r2SCAN+D3(BJ) predicts that a two-dimensional crystal of Bi$_{2}$Te$_{3}$ in R$\bar{3}$m (3 layers) (remark: doubtful: it includes the strain energy of another functional's geometry) has a cleaving energy of 0.28 J/m². PBE+D3(BJ) gives a two-dimensional crystal of 2H-NbS$_{2}$ (4 layers) a cleaving energy of 0.55 J/m².